Crystal	Symmetry	System	Theory	Density of states within about 0.4 eV of the Fermi level [states/eV per atom]
Hf3Zr2N5	C2/m	-	PBEsol	0.306
FeB-type titanium monosilicide	-	Sb-on-Si substitution (Sb_Si), 25% Sb doping	r2SCAN	0.502